First-principles data

Q: What does PBEsol give for Li2NbBiO6 (R-3)?
A: The length of lattice vector a is 5.210 Å, the unit-cell parameter c is 14.31 Å, the density is 6.095 g/cm3, the nearest-neighbor distance averaged over all atoms is 1.972 Å and the minimum nearest-neighbour distance is 1.954 Å.

Q: What does PBEsol give for A-type O3Sc2?
A: The length of lattice vector a is 3.355 Å, the unit-cell parameter c is 5.544 Å, the density is 4.238 g/cm3, the nearest-neighbor distance averaged over all atoms is 2.092 Å and the minimum nearest-neighbour distance is 2.021 Å.
When O3Sc2 (body-centred cubic, Ia-3) is measured, the density is 3.864 g/cm³.

Q: What does r²SCAN give for SnO2 (P42/nmc)?
A: The length of lattice vector a is 3.549 Å, the unit-cell parameter c is 5.429 Å, the density is 7.318 g/cm3, the nearest-neighbor distance averaged over all atoms is 2.018 Å and the mean Sn–neighbor distance (4 nearest neighbors) is 2.018 Å.
Measurements on SnO2 (cassiterite, P42/mnm) find a density of 6.99 g/cm³ (pure material).

Q: What does LDA give for a substitutional gallium impurity at the silicon site (Ga_Si) (site 4 of 4) in HfN4Si2 (Pm) (12.5% Ga)?
A: The length of lattice vector a is 7.640 Å, the unit cell dimension b is 3.060 Å, the unit-cell parameter c is 7.831 Å, the ⟨dNN⟩ (dopant site, 4-fold coordination) is 1.894 Å and the lattice volume change on a per-atom basis is 1.332 %.

Task: estimate the PBEsol result for a substitutional lead impurity at the indium site (Pb_In) (next to 2 As and 2 P) in As3In4P (Amm2) (12.5% Pb).
Answer: length of lattice vector a 4.326 Å, unit cell dimension b 8.588 Å, unit-cell parameter c 12.19 Å, ⟨dNN⟩ (dopant site, 4-fold coordination) 2.735 Å and lattice volume change on a per-atom basis 2.794 %

Task: estimate the r²SCAN result for a substitutional gallium impurity at the silicon site (Ga_Si) (14-fold site) in Si4TaTi (F222) (1 in 24).
Answer: length of lattice vector a 4.808 Å, unit cell dimension b 8.296 Å, unit-cell parameter c 8.589 Å, ⟨dNN⟩ (dopant site, 14-fold coordination) 2.845 Å and lattice volume change on a per-atom basis 0.518 %

Q: What does r²SCAN give for a substitutional sulfur impurity at the nitrogen site (S_N) (next to 2 Ge and 1 Si) in Ge5N8Si (I-4) (12.5% S)?
A: The length of lattice vector a is 7.077 Å, the unit-cell parameter c is 6.837 Å, the ⟨dNN⟩ (dopant site, 3-fold coordination) is 2.221 Å and the lattice volume change on a per-atom basis is 11.16 %.

Task: estimate the PBE result for MgCdZn4O6 (P3m1).
Answer: length of lattice vector a 3.335 Å and unit-cell parameter c 16.28 Å